Simulation summary

amorphous In-Zn oxide (In:Zn = 1:2), Zn atom (with a share of the trapped electrons; neighbours O at 1.93 and 1.97 Å; nearest metal Zn at 2.47 Å; 1.83 Å from the defect) at an O vacancy (charge 0; the missing O was bonded to 5 Zn; nearest metals Zn at 1.7 Å, Zn at 1.8 Å, Zn at 2.0 Å, Zn at 2.1 Å and Zn at 2.5 Å)
functional: LAK on r2SCAN geometries
remark: such values missed their lab check; a learned potential made the glass; it may ionize in a larger cell
quadrupole coupling C_Q of ⁶⁷Zn: 42.3 MHz
field-gradient asymmetry η: 0.53